Sc3Ir (Pnma) was studied in r²SCAN, at 300 K with vibrations, where its equilibrium volume at 300 K (r2SCAN + phonons) equals 21.62 Å³ per atom.
zinc scandium gallium oxide (ZnScGaO4) (R3m, #160) was studied in r²SCAN, at 300 K with vibrations, where its equilibrium volume at 300 K (r2SCAN + phonons) equals 11.37 Å³ per atom.